Simulation summary

| Formula | Symmetry | Theory | ρλ product along [001] [10⁻¹⁶ Ω m²] |
|---|---|---|---|
| ScAg₅ | P-62m | r2SCAN | 10.36 |
| Y₃Rh₂In | P4/mmm | r2SCAN | 19.18 |